{"formula": "Sc₃SiC", "sg": "Pm-3m, #221", "case": "neutral vacancy on the scandium sublattice, periodic cell with 40 atoms", "xc": "r2SCAN meta-GGA", "mean outward displacement of first-shell atoms from the defect site [Å]": 0.054, "largest atomic shift in the host crystal [Å]": 0.165}
{"formula": "Ti6AuAs2", "sg": "P31m", "case": "neutral Ti-on-As antisite, 27-atom cell", "xc": "r2SCAN meta-GGA", "mean outward displacement of first-shell atoms from the defect site [Å]": 0.059, "largest atomic shift in the host crystal [Å]": 0.241}
{"formula": "Co₄NiCu₃", "sg": "R-3m, #166", "case": "neutral nickel antisite on the copper site, periodic cell with 32 atoms", "xc": "r2SCAN meta-GGA", "mean outward displacement of first-shell atoms from the defect site [Å]": -0.013, "largest atomic shift in the host crystal [Å]": 0.033}
{"formula": "Sc₃RhIn₃Sn₂", "sg": "P31m, #157", "case": "neutral rhodium antisite on the indium site, periodic cell with 27 atoms", "xc": "r2SCAN meta-GGA", "mean outward displacement of first-shell atoms from the defect site [Å]": -0.093, "largest atomic shift in the host crystal [Å]": 0.217}
{"formula": "MgBeZn₂O₄", "sg": "I-42m, #121", "case": "neutral beryllium antisite on the zinc site, periodic cell with 40 atoms", "xc": "r2SCAN meta-GGA", "mean outward displacement of first-shell atoms from the defect site [Å]": -0.244, "largest atomic shift in the host crystal [Å]": 0.249}
{"formula": "Ti3Ga", "sg": "Pm-3n", "case": "neutral Ga-on-Ti antisite, 32-atom cell", "xc": "r2SCAN meta-GGA", "mean outward displacement of first-shell atoms from the defect site [Å]": 0.011, "largest atomic shift in the host crystal [Å]": 0.057}
{"formula": "V₅Se₂S₂", "sg": "C2/m, #12", "case": "neutral vanadium antisite on the selenium site, periodic cell with 27 atoms", "xc": "r2SCAN meta-GGA", "mean outward displacement of first-shell atoms from the defect site [Å]": -0.044, "largest atomic shift in the host crystal [Å]": 0.187}
{"formula": "Ba₂Pd₄InSn₃", "sg": "P-4m2, #115", "case": "neutral vacancy on the palladium sublattice (site 2 of 3), periodic cell with 30 atoms", "xc": "r2SCAN meta-GGA", "mean outward displacement of first-shell atoms from the defect site [Å]": -0.058, "largest atomic shift in the host crystal [Å]": 0.113}
{"formula": "Ti₃Ir₂Ge₃", "sg": "P-62m, #189", "case": "neutral titanium antisite on the iridium site, periodic cell with 24 atoms", "xc": "r2SCAN meta-GGA", "mean outward displacement of first-shell atoms from the defect site [Å]": 0.015, "largest atomic shift in the host crystal [Å]": 0.029}
{"formula": "MgY3Ir2RhZn2", "sg": "Amm2", "case": "neutral Mg vacancy, 36-atom cell", "xc": "r2SCAN meta-GGA", "mean outward displacement of first-shell atoms from the defect site [Å]": -0.032, "largest atomic shift in the host crystal [Å]": 0.148}
{"formula": "RhCoNi₄Al₆", "sg": "Pmm2, #25", "case": "neutral vacancy on the nickel sublattice (site 2 of 4), periodic cell with 24 atoms", "xc": "r2SCAN meta-GGA", "mean outward displacement of first-shell atoms from the defect site [Å]": -0.059, "largest atomic shift in the host crystal [Å]": 0.085}
{"formula": "KLaSiSe4", "sg": "P21", "case": "neutral Se-on-Si antisite, 28-atom cell", "xc": "HSE06 hybrid DFT", "mean outward displacement of first-shell atoms from the defect site [Å]": 0.194, "largest atomic shift in the host crystal [Å]": 0.502}
{"formula": "SnGeSi₄N₈", "sg": "Pm, #6", "case": "neutral vacancy on the silicon sublattice (site 1 of 4), periodic cell with 28 atoms", "xc": "r2SCAN meta-GGA", "remark": "doubtful: the cell, or its vacuum, may be too small for this result", "mean outward displacement of first-shell atoms from the defect site [Å]": 0.382, "largest atomic shift in the host crystal [Å]": 0.990}
{"formula": "Pb3SSe2", "sg": "P-1", "case": "neutral Pb vacancy (site 3 of 4), 24-atom cell", "xc": "r2SCAN meta-GGA", "mean outward displacement of first-shell atoms from the defect site [Å]": 0.066, "largest atomic shift in the host crystal [Å]": 0.203}
{"formula": "Ba₉In₄N", "sg": "P-1, #2", "case": "neutral vacancy on the barium sublattice (3-fold site), periodic cell with 28 atoms", "xc": "r2SCAN meta-GGA", "mean outward displacement of first-shell atoms from the defect site [Å]": 0.201, "largest atomic shift in the host crystal [Å]": 0.456}
{"formula": "PtPdNi₂", "sg": "P4/mmm, #123", "case": "neutral vacancy on the nickel sublattice, periodic cell with 32 atoms", "xc": "DFT (PBEsol)", "mean outward displacement of first-shell atoms from the defect site [Å]": -0.019, "largest atomic shift in the host crystal [Å]": 0.067}
{"formula": "CaMg2PAs", "sg": "P3m1", "case": "neutral P-on-As antisite, 45-atom cell", "xc": "r2SCAN meta-GGA", "mean outward displacement of first-shell atoms from the defect site [Å]": -0.032, "largest atomic shift in the host crystal [Å]": 0.041}
{"formula": "Sc2IrBiO8", "sg": "Cmmm", "case": "neutral Bi-on-Sc antisite, 24-atom cell", "xc": "r2SCAN meta-GGA", "remark": "not the ground state", "mean outward displacement of first-shell atoms from the defect site [Å]": 0.066, "largest atomic shift in the host crystal [Å]": 0.119}
{"formula": "Rb4K2Fe2O5", "sg": "Cm", "case": "neutral O vacancy (site 3 of 3), 26-atom cell", "xc": "r2SCAN meta-GGA", "mean outward displacement of first-shell atoms from the defect site [Å]": 0.429, "largest atomic shift in the host crystal [Å]": 0.934}
{"formula": "RuCo₂Al₃", "sg": "P4/mmm, #123", "case": "neutral vacancy on the cobalt sublattice, periodic cell with 24 atoms", "xc": "r2SCAN meta-GGA", "mean outward displacement of first-shell atoms from the defect site [Å]": -0.009, "largest atomic shift in the host crystal [Å]": 0.029}
{"formula": "LaPdAg2In4", "sg": "R-3m", "case": "neutral Pd vacancy, 32-atom cell", "xc": "r2SCAN meta-GGA", "mean outward displacement of first-shell atoms from the defect site [Å]": -0.016, "largest atomic shift in the host crystal [Å]": 0.067}
{"formula": "La₂CoSi", "sg": "R3m, #160", "case": "neutral vacancy on the silicon sublattice, periodic cell with 28 atoms", "xc": "r2SCAN meta-GGA", "mean outward displacement of first-shell atoms from the defect site [Å]": 0.174, "largest atomic shift in the host crystal [Å]": 0.177}
{"formula": "ZrRhAl5", "sg": "P4/mmm", "case": "neutral Rh vacancy, 28-atom cell", "xc": "r2SCAN meta-GGA", "mean outward displacement of first-shell atoms from the defect site [Å]": -0.075, "largest atomic shift in the host crystal [Å]": 0.076}
{"formula": "Sr2CoPtN", "sg": "P4/mmm", "case": "neutral Sr-on-Pt antisite, 30-atom cell", "xc": "r2SCAN meta-GGA", "mean outward displacement of first-shell atoms from the defect site [Å]": 0.085, "largest atomic shift in the host crystal [Å]": 0.337}